DFT results

At the PET-OMAD-S (machine-learned potential) level, a (001) slab of KAs (space group P2₁2₁2₁, No. 19) (17.3 Å thick) shows a surface energy per unit area of 0.21 J m⁻².